Computed values

formula  symmetry  functional  remark  result
PtCu4Ag  C2/m  EAM (force field)  doubtful: it relaxed to a cell whose proportions differ from the given one's by over 8%  G_VRH 27.06 GPa; Young's modulus (Voigt–Reuss–Hill average) 74.93 GPa; highest phonon frequency at q = 0 for the cell used in the calculation 240.2 cm-1; alloy formation enthalpy from the C2/m parent compounds PtCu5 and PtAg5 20.69 meV atom⁻¹; Poisson's ratio (Voigt–Reuss–Hill average) 0.384; longitudinal wave speed c_L in a polycrystal 3.495 km/s
tetragonal NbAu4  I4/m  PET-OMat-S (machine-learned potential)  -  G_VRH 32.15 GPa; Young's modulus (Voigt–Reuss–Hill average) 89.94 GPa; C11 176.2 GPa; C12 128.2 GPa; C13 137.6 GPa; C33 174.8 GPa
Li4Ga4S4Te3Se  P1  PET-OMat-S (machine-learned potential)  -  G_VRH 17.99 GPa; Young's modulus (Voigt–Reuss–Hill average) 45.98 GPa; highest phonon frequency at q = 0 for the cell used in the calculation 381.4 cm-1; alloy formation enthalpy from the Cc parent compounds LiGaSTe and LiGaSSe 4.646 meV atom⁻¹; Poisson's ratio (Voigt–Reuss–Hill average) 0.278; longitudinal wave speed c_L in a polycrystal 3.918 km/s
orthorhombic Fr2MgS2  Ibam  PET-MAD-S 1.6 (machine-learned potential)  -  G_VRH 7.01 GPa; Young's modulus (Voigt–Reuss–Hill average) 19.11 GPa; Poisson's ratio (Voigt–Reuss–Hill average) 0.364; longitudinal wave speed c_L in a polycrystal 2.528 km/s; shear sound speed (polycrystalline) 1.169 km/s; Debye temperature from elastic wave velocities 120.3 K
Pb2TiSnO6  P4/mmm  SevenNet-l3i5+D3(BJ) (machine-learned potential)  -  G_VRH 85.25 GPa; Young's modulus (Voigt–Reuss–Hill average) 217.8 GPa; C11 281.0 GPa; C12 113.4 GPa; C13 100.7 GPa; C33 276.2 GPa
Pb4Cd3S5Te2  Cm  PBEsol  -  G_VRH 23.87 GPa; Young's modulus (Voigt–Reuss–Hill average) 62.72 GPa; Poisson's ratio (Voigt–Reuss–Hill average) 0.314
orthorhombic Ag4Sc4Cd3InAl4  Immm  PET-MAD-S 1.6 (machine-learned potential)  -  G_VRH 33.77 GPa; Young's modulus (Voigt–Reuss–Hill average) 88.00 GPa; highest phonon frequency at q = 0 for the cell used in the calculation 274.0 cm-1; alloy formation enthalpy from the Pmmm parent compounds AgScInAl and AgScCdAl 0.903 meV atom⁻¹; Poisson's ratio (Voigt–Reuss–Hill average) 0.303; longitudinal wave speed c_L in a polycrystal 4.351 km/s
HfNi6Zn  P-6m2  MACE-MPA-0 (machine-learned potential)  -  G_VRH 60.57 GPa; Young's modulus (Voigt–Reuss–Hill average) 162.1 GPa; C11 249.1 GPa; C12 140.4 GPa; C13 109.4 GPa; C33 288.1 GPa